Calculated properties

Q: What does r2SCAN+rVV10 give for P substituting for S (next to 5 Pb and 1 Sr) in SrPb3S4 in Cmmm (1 in 16)?
A: The substitution energy is 2.38 eV.